First-principles data

K$_{2}$Eu$_{2}$OS$_{2}$ (I4/mmm) by PBE → magnetic moment 2.00 Bohr magnetons per atom